* 3C-SiC (F-43m), S on C's site, charge +2, no free-carrier scattering, 1e20 defects/cm³: r2SCAN + T-matrix and Boltzmann transport (remark: this method missed its lab check on dopants that give free carriers; may not be converged in the phonon mesh) lattice thermal conductivity at 300 K (with only the defect's mass change) 392 W/(m K)